Compound  System  Functional  Remark  Result
amorphous InGaZnO4 (a-InGaZnO4)  Ga atom (bonded to 4 O at 1.81 to 1.88 Å), pristine structure from quench run 8  HSE06 on r2SCAN geometries  such values missed their lab check; a learned potential made the glass  gallium-71 quadrupolar coupling C_Q -14.9 MHz
amorphous indium gallium oxide with an atomic In:Ga ratio of 3:1  Ga atom (bonded to 4 O; 3.02 Å from the defect) at interstitial H (charge -1; as H on metal; nearest metals In at 1.9 Å, In at 2.0 Å, Ga at 3.0 Å, In at 3.1 Å and In at 3.4 Å)  DFT (r2SCAN)  such values missed their lab check; a learned potential made the glass; usually not the lowest form at this charge; includes a lasting rearrangement of the glass  gallium-71 quadrupolar coupling C_Q -14.6 MHz; quadrupole asymmetry parameter η 0.88
amorphous In-Ga-Zn oxide (In:Ga:Zn = 4:1:1)  Ga atom (bonded to 5 O; 3.56 Å from the defect) at interstitial H (charge -1; as H on metal; nearest metals In at 1.8 Å, In at 2.5 Å, In at 2.9 Å, Zn at 3.3 Å and Zn at 3.5 Å)  LAK on r2SCAN geometries  such values missed their lab check; a learned potential made the glass; usually not the lowest form at this charge; includes a lasting rearrangement of the glass  gallium-71 quadrupolar coupling C_Q 14.7 MHz
amorphous Ga-Zn oxide (Ga:Zn = 1:1)  Ga atom (bonded to 4 O at 1.78 to 1.85 Å), defect-free, quenched sample 1  LAK on r2SCAN geometries  such values missed their lab check; a learned potential made the glass  gallium-71 quadrupolar coupling C_Q -15.4 MHz
amorphous In-Ga-Zn oxide (In:Ga:Zn = 2:2:1)  Ga atom (bonded to 4 O at 1.80 to 1.87 Å), defect-free, quenched sample 2  HSE06 on r2SCAN geometries  such values missed their lab check; a learned potential made the glass; the sign means little, as η is near 1  gallium-71 quadrupolar coupling C_Q 15.2 MHz
non-crystalline In–Ga–Zn oxide with [In]:[Ga]:[Zn] = 3:2:1  Ga atom (bonded to 4 O; 3.85 Å from the defect) at an O vacancy (charge 0; the missing O was bonded to 2 In and 2 Ga; nearest metals In at 1.9 Å, Ga at 2.2 Å, In at 2.3 Å, Ga at 2.4 Å and In at 2.9 Å)  DFT (r2SCAN)  such values missed their lab check; a learned potential made the glass; the sign means little, as η is near 1  gallium-71 quadrupolar coupling C_Q -15.4 MHz; quadrupole asymmetry parameter η 0.98
amorphous indium gallium oxide with an atomic In:Ga ratio of 1:5  Ga atom (bonded to 4 O; 3.25 Å from the defect) at an O vacancy holding two H (charge 0; as two H on metals; the missing O was bonded to 3 Ga; nearest metals Ga at 2.0 Å, Ga at 2.0 Å, Ga at 2.5 Å, Ga at 3.2 Å and Ga at 3.6 Å)  LAK on r2SCAN geometries  such values missed their lab check; a learned potential made the glass  gallium-71 quadrupolar coupling C_Q 13.7 MHz
non-crystalline In–Ga–Zn oxide with [In]:[Ga]:[Zn] = 3:1:2  Ga atom (bonded to 4 O; 3.80 Å from the defect) at an O vacancy holding one H (charge -1; as H on metal; the missing O was bonded to 3 In; nearest metals In at 1.5 Å, In at 2.2 Å, Ga at 2.5 Å, In at 2.7 Å and In at 3.5 Å)  LAK on r2SCAN geometries  such values missed their lab check; a learned potential made the glass; it may ionize in a larger cell; metals trap two of the electrons, and in HSE06 such forms are almost never as stable as charge +1; includes a lasting rearrangement of the glass; the sign means little, as η is near 1  gallium-71 quadrupolar coupling C_Q 17.9 MHz